Within LDA, NaLiTiF6 in P312 is found to have a formation energy referenced to the P3̄1m phases of Li₂TiF₆ and Na₂TiF₆ of 13.02 meV atom⁻¹, a G_Hill of 35.66 GPa, an E_Hill of 91.62 GPa, a maximum zone-centre vibrational frequency of the computational cell of 617.0 cm^-1, a Hill-averaged Poisson ratio of 0.285 and a longitudinal acoustic velocity (polycrystalline average) of 5.984 km s⁻¹.